First-principles data

Q: What does r2SCAN molecular dynamics give for the recoil ejection of HfF from the surface of fluorinated monoclinic HfO2(001) with 7.6 bridging F per nm² (outward-normal kick to the whole HfF group incl. shared ligands, 4 Hf-O, 1 Hf-F and 1 F-Hf bonds to the surface, Hf 1.13 Å below the highest atom, 1.06 nm² cell, 0 K, one trajectory, 14.26 eV recoil, departing fragment = kicked atoms plus ligands that stayed on them, minus any that broke away) (remark: may be off, as the trajectory didn't conserve energy well)?
A: The restoring (binding) force on the ejecting fragment at 184.87 fs is 2.12 eV/Å and the restoring (binding) force on the ejecting fragment at 247.78 fs is -0.35 eV/Å.